DFT results

crystal; symmetry; case; method; remark; result
isolated neutral Fe–Co atom pair; -; lowest electronic state found, spin-unrestricted; scalar-relativistic r2SCAN; -; "expectation value of the total spin-squared operator S² at r = 1.2 Å 0.76; expectation value of the total spin-squared operator S² at r = 1.3 Å 3.77; expectation value of the total spin-squared operator S² at r = 1.4 Å 8.80; expectation value of the total spin-squared operator S² at r = 1.5 Å 8.81; expectation value of the total spin-squared operator S² at r = 1.6 Å 8.83; expectation value of the total spin-squared operator S² at r = 1.8 Å 8.85"
amorphous 3:1:2 indium-gallium-zinc oxide; -; "O atom (bonded to 2 In, 1 Ga and 1 Zn; 3.45 Å from the defect) at interstitial H (charge -1; as H on metal; nearest metals Zn at 1.6 Å, Zn at 1.7 Å, Ga at 3.1 Å, In at 3.3 Å and In at 3.3 Å)"; LAK on r2SCAN geometries; "such values missed their lab check; a learned potential made the glass; usually not the lowest form at this charge"; C_Q(¹⁷O) 1.87 MHz
monoclinic HfO2; -; La replacing Hf (LaHf), charge 0, spin 1/2, about C1 symmetry, nucleus: O with 3 Hf at 2.05 to 2.14 Å, 4.93 Å from the atom with the most spin; r2SCAN on HSE06 geometries; in a test radical the isotropic part was over 25% off the all-electron value; "¹⁷O Fermi contact term -3.30 MHz; A_dip(¹⁷O) (A∥ = A_iso + 2A_dip) -3.40 MHz"
bare amorphous InGaZnO4; -; "surface Zn atom (bonded to H and 3 O; 1.4 Å below the adsorbate-free surface's top heavy atom) beside reacted SiH3(NiPr2) (split into C6H16NSi (on Ga and O) and H (on Zn)), coverage 0.86 per nm²"; PBEsol ΔSCF on r2SCAN+rVV10 geometries; "its lab check passed, but had no case like this; one small patch, and a learned potential made the glass; its calibration, in a metal, may not carry over; other products may be lower"; Zn 2p3/2 core-level binding energy (CLBE, from the surface's pre-adsorption vacuum level, aligned to one measured peak) 1026.84 eV
wurtzite AlN; P63mc; Ta at an interstitial site (Ta_i); DD-RSH-CAM; "a lower state may be missing; spin-orbit coupling matters here, and is left out; less sure for a partly filled d or f shell; this method missed its lab check"; "transition level ε(2+/3+) measured from the VBM 3.50 eV; transition level ε(2+/3+) measured down from the CBM 2.90 eV; transition level ε(+/2+) measured from the VBM 4.25 eV; transition level ε(+/2+) measured down from the CBM 2.15 eV; transition level ε(0/+) measured from the VBM 4.91 eV; transition level ε(0/+) measured down from the CBM 1.49 eV"
interstitial H near the interface of HfO2/SiO2 on Si(110); -; 2.7 Å into the amorphous SiO2 from interface 3, the second interface of SiO2 with HfO2, bonded to 1 O at charge +1, bonded to 2 Hf at charge -1; HISS; "one site in one model; shallow levels aren't counted; its depth differs with its charge"; "stable charge state at the Si VBM 1 e; q at EF = E_CBM of Si -1 e"
amorphous ternary oxide containing gallium and zinc in a mole ratio of 1 to 1; -; "Ga atom (neighbours O at 1.84, 1.84, 1.84 and 1.86 Å; nearest metal Zn at 3.08 Å; 4.78 Å from the defect) at an O vacancy holding two H (charge +1; as H2; the missing O was bonded to 2 Ga and 2 Zn; nearest metals Ga at 1.9 Å, Zn at 2.4 Å, Zn at 3.0 Å, Zn at 3.0 Å and Ga at 3.1 Å)"; r²SCAN; "not checked against measurements; a learned potential made the glass; this method's Ga and In couplings were 30 to 70% too small in two measured radicals; the isotropic part lacks core polarization; this form is never the stable one in HSE06"; "isotropic ⁶⁹Ga hyperfine interaction A_iso 283 MHz; ⁶⁹Ga hyperfine tensor principal component with the smallest absolute value 276 MHz; ⁶⁹Ga hyperfine tensor eigenvalue of second-largest magnitude 276 MHz; gallium-69 principal hyperfine parameter A of largest magnitude 296 MHz"
gas-phase dissociative electron attachment e⁻ + Hf(SiMe3)(OMe)3 → Hf(SiMe3)(OMe)2⁻ + OCH3; -; -; ωB97M-V//ωB97X-D3(BJ); not checked against measurements; thermochemical reaction threshold ΔE(0 K) 5.06 eV
Zr3Al; Pm-3m; interstitial C; RPBE; not checked against measurements; "formation energy above that of the most favorable C site, at the Zr-rich extreme where the formation energy of a native defect falls to zero 0.00 eV; formation energy above that of the most favorable C site, at the Al-rich extreme where the formation energy of a native defect falls to zero 0.00 eV; E_f − E_f,min for C sites at mid-range chemical potentials 0.00 eV"
interstitial O at the Σ5 (310)[001] symmetric tilt grain boundary in fluorite CoSi2; -; 1.12 solute atoms per nm²; r²SCAN; "not checked against measurements; a lower structure may exist"; lowest segregation energy relative to the same kind of site in bulk CoSi2 (negative if bound) -1.50 eV
Rh_5 on clean α-MoO3(010); -; lowest flat-lying form; r2SCAN+rVV10; -; "shortest Rh-Rh distance in the cluster 2.54 Å; closest contact with a surface O atom 1.93 Å; net Bader charge of the cluster 2.47 e; Hirshfeld net spin population N↑ − N↓ of the cluster 2.7 Bohr magnetons; cluster–substrate binding energy excluding the relaxation of the detached cluster (positive = bound) 9.29 eV"
the gas-phase dissociative electron attachment e⁻ + Al(MeCp) → Al⁻ + MeCp; -; -; PBE0-D3(BJ)//ωB97X-D3(BJ); not checked against measurements; thermochemical reaction threshold ΔE(0 K) 3.37 eV
gaseous Co(acac)2; -; acac: acetylacetonate; ωB97M-V//ωB97X-D3(BJ); -; spin multiplicity of the ground state 4
hydroxylated bixbyite In2O3(111), with 3.4 bridging OH per nm²; -; reaction OH* + CF3COOH → O2CCF3* + H2O (surface group's replacement), 1.78 nm² cell; rev-vdW-DF2//r2SCAN+rVV10; "not checked against measurements; no saddle was found; the product isn't quite the equation's"; overall reaction barrier, maximum energy rise from any state to a subsequent state, including product desorption 0.81 eV
the reaction CH3CH* → CH2CH* + H* on Al-terminated γ-TiAl(110); -; -; rev-vdW-DF2; -; "C-H separation at the saddle point for the dissociating bond 1.57 Å; absolute value of the transition-state imaginary frequency, frozen slab 1027 cm^-1; transition-state net Bader charge of the adsorbate -1.75 e; ΔZPE‡ (forward) -0.16 eV"
w-AlN with 6.25% O on the anion sublattice and 2.08% compensating vacancies on the cation sublattice; -; (0001) film at 0% biaxial strain, Al47N45O3 cell; DFT-LDA; the same calculation in r2SCAN+rVV10 missed its lab check; "high-frequency dielectric constant perpendicular to the c axis 4.34; ε∞ parallel to c 4.54"
diamond cubic Si; Fd-3m; complex of a substitutional N atom and a substitutional Ge atom (NSi–GeSi), charge 0, C3v symmetry, local vibrational mode: the only one, 2-fold degenerate; PBEsol at r2SCAN's lattice; -; harmonic frequency calculated in the 64-atom host supercell with one k-point 634 cm^-1
gas-phase reaction In(NMe2)2(OiPr) → In(NMe2)(OiPr) + NMe2; -; -; PBE0-D3(BJ); -; "initial-state In-N bond length for the ligand that is lost 2.014 Å; Wiberg-Mayer bond order to the leaving group (total) 0.87; relaxed bond force constant k_relaxed for the bond that dissociates 242 N/m; total Bader charge of the departing ligand in the reactant complex -0.51 e; vertical electronic dissociation energy (unrelaxed fragments) 224 kJ mol⁻¹"
NbC; Fm-3m; Co migration by the vacancy mechanism, on Nb's site, paired with a vacancy of Nb; HSE06 on r2SCAN geometries; "not checked against measurements; a lower path may be missing; a hybrid on so coarse a k-mesh is unreliable in a metal; activation energies built on it missed their lab check"; migration barrier in all three dimensions 4.03 eV
antiperovskite Y3TlC; -; r2SCAN structure; LAK + Boltzmann transport with a constant mean free path; "the same calculation in r2SCAN missed its lab check; its Fermi surface is small, so slight doping could change this greatly"; "effective carrier density derived from the magnitude of the averaged Hall coefficient at 295 K 0.0284 ×10²² cm⁻³; Hall mobility at 295 K divided by the mean free path in nm 7.15 cm² V⁻¹ s⁻¹"
a Si dangling bond (backed by three C) with added H near the interface of SiO2 on 4H-SiC(1-100); -; 0.3 Å into the 4H-SiC from interface 1; r²SCAN; "one site in one model; a lower structure may be missing; the same calculation in HSE06 missed its lab check"; "binding energy (positive if bound) relative to interstitial H 2.9 Å into the 4H-SiC (Fermi level at the VBM of 4H-SiC) 1.22 eV; binding energy (positive if bound) relative to interstitial H 2.9 Å into the 4H-SiC (Fermi level at mid-gap of 4H-SiC) 3.61 eV; binding energy (positive if bound) relative to interstitial H 2.9 Å into the 4H-SiC (Fermi level at the CBM of 4H-SiC) 2.70 eV"
otherwise clean 1 ML Ge/Si(001)-(2×1); -; "reaction BH* → B* + H* (decomposition of an adsorbed fragment; the group's H moves to a surface Ge atom that is two bonds from its site) bridging the two atoms of one dimer (Ge and Ge), 2.36 nm² cell"; HSE06-D3(BJ)//r2SCAN+rVV10; "r2SCAN+rVV10 missed its lab check on barriers; other bonds change too"; Ea,rev 1.66 eV
rutile modification of TiO2; -; (111) film strained 25% of the way to the lattice of WO2, space group C2/c; r2SCAN+rVV10; not checked against measurements; "energy of the strained cell relative to the stress-free cell 9.3 meV per formula unit; mean of the two in-plane principal stresses (tension taken as positive) 3.2 GPa; film in-plane strain set through the basal cell parameter (positive in tension) 1.65 %; in-plane strain imposed via lattice parameter c (positive = tensile) -1.51 %"
SiH3SiH2 adsorbed on Si-terminated C54-TiSi2(111); -; -; rev-vdW-DF2; this method missed its lab check; formation energy relative to SiH4(g) and H2(g) -0.53 eV